Calculated properties

[PBE] hexagonal Sc2Zn2CP2 (P-6m2), -2.4% biaxial strain in the (0001) plane: ε_zz (z normal to the (0001) plane) = 0.721 %
[GFN1-xTB (tight binding)] hexagonal NbMoS2Se2 (P-6m2), +3% biaxial strain in the (0001) plane, other dimensions held: electronic density of states near the Fermi level (within about 0.2 eV) = 0.870 states/eV per atom, strain energy = 14.93 meV/atom, average of the two in-plane principal stresses (tension taken as positive) = 4.183 GPa
[MACE-MPA-0 (machine-learned potential)] tetragonal Al2NP (P-4m2): enthalpy of formation = -0.84 eV atom⁻¹
[SevenNet-0 (machine-learned potential)] monoclinic KCrAs2S7 (C2): lowest zone-centre optic mode frequency (negative when imaginary) = 38.29 1/cm